With DFT-HSE06, we obtain for Pb2HfTiO6 (I4/m) (-2.25% biaxial strain in the (001) plane) (remark: doubtful: the step to a band edge, which was taken from another method's bands, may not hold here) a computed energy band gap of 3.37 eV.
Calculations on ZnIn2Se4 (zinc indium selenide) (I-4, tetragonal) (+0.75% equibiaxial strain in (001)) with PET-OMAD-S (machine-learned potential) yield a strain-induced change in total energy of 0.425 meV/atom and a half-trace of the in-plane stress tensor (compression negative) of 0.342 GPa.